Calculated properties

orthorhombic SiTe (silicon monotelluride) (Cmc2_1, no. 36), scheme: MBD-FI, parts: layers
functional: HSE06 without dispersion (on r2SCAN+rVV10's structures)
HSE06 exfoliation energy without dispersion correction: 0.7 meV Å⁻²

Ge2Te3 (C2), scheme: MBD-FI, parts: layers
functional: HSE06 without dispersion (on r2SCAN's structures)
HSE06 exfoliation energy without dispersion correction: 1.8 meV Å⁻²